r2SCAN meta-GGA run on amorphous InGaZnO4 quenched at 3 K/ps, O atom (bonded to 2 In, 1 Ga and 1 Zn; 3.41 Å from the defect) at an O vacancy holding one H (charge -1; as H on metal; the missing O was bonded to 1 Ga and 3 Zn; nearest metals Zn at 2.0 Å, Ga at 2.0 Å, In at 2.1 Å, Zn at 2.8 Å and Ga at 2.9 Å) (remark: not checked against measurements; a learned potential made the glass; metals trap two of the electrons, and in HSE06 such forms are almost never as stable as charge +1; without the cell's charged background, about 0.2 eV higher per unit of positive charge; with the core hole its sign may differ) finished: initial-state O 1s core-level shift (CLS) from the mean O binding energy in the defect-free film = -0.17 eV, initial-state oxygen 1s core-electron binding energy minus that of the same atom without the defect = 0.06 eV